DFT (r2SCAN) run on (121)-oriented olivine Mg2SiO4 surface finished: γ_surf = 1.5 J m-2